tetragonal Ru₂TaTi in No. 123 by MACE-MPA-0 (machine-learned potential) => bulk elastic modulus 225 GPa
AlCo2Ag in P4/mmm by MACE-MPA-0 (machine-learned potential) => bulk elastic modulus 136 GPa
layered α-lithium aluminate by DFT (PBEsol) => bulk elastic modulus 148 GPa
cubic Ga₃Li in No. 221 by DFT (PBEsol) => bulk elastic modulus 55 GPa